formula & symmetry & system & functional & remark & result \\
\hline
Ti₅GeSb₂ & I4/mcm & (101) slab, 9.2 Å thick film & HSE06 & - & N(E) within ~0.2 eV of EF 0.643 states/eV per atom \\
SnTa₄C₂As & P6̄m2 & tungsten substituting for tantalum (W_{Ta}) (site 1 of 2), 1 in every 16 substituted & vdW-DF3-opt2 & - & N(E) within ~0.4 eV of EF 0.398 states/eV per atom \\
Mo3Pt2Cu3 & P-4m2 & neutral Mo-on-Cu antisite (next to 4 Cu, 4 Mo and 4 Pt), 32-atom cell, from the pure elements & PBEsol & - & defect formation energy -0.30 eV \\
Co₆BSi₂ & P6̄2m & - & SevenNet-0 (machine-learned potential) & doubtful: it relaxed to a cell whose proportions differ from the given one's by over 8% & Voigt–Reuss–Hill shear modulus 83.15 GPa; E_Hill 223.0 GPa; elastic tensor component C11 340.4 GPa; elastic tensor component C12 177.5 GPa; elastic tensor component C13 202.8 GPa; elastic tensor component C33 263.8 GPa \\
In₂Pt₈Ni₅Fe & Fmmm & - & HSE06 & - & computed Eg 0.00 eV \\
Sn₄NiIr & P4/mmm & (101) slab, 3.6 Å thick film & PBEsol & - & WF 4.17 eV \\
Mg2InN & R-3m & neutral Mg-on-In antisite, 28-atom cell, from the pure elements & optB88-vdW & doubtful: it includes the strain energy of another functional's geometry & defect formation energy 0.09 eV \\
Co₃Ru₃Ta₂ & P4mm & - & HSE06 & - & N(E) within ~0.4 eV of EF 0.625 states/eV per atom \\
MgCoO3 & R-3 & (0001) surface, 4.5 Å film & HSE06 & - & largest local magnetic moment (spin contribution) 1.018 μB \\
Bi₂SrLi₄ & R3̄m & neutral vacant strontium site (Va_{Sr}), 49-site supercell, all Δμ = 0 relative to the elemental phases & PBEsol & - & defect formation energy 3.23 eV \\
ZnNiRhHf & I4̄m2 & (100) slab, 8.1 Å thick film & r2SCAN & - & surface energy γ 2.10 J m-2 \\
ordered Ta₀.₇₅Nb₀.₂₅O₂F & Pmm2 & - & HSE06 & - & Nb–neighbour distance averaged over the 6 closest atoms 1.974 Å \\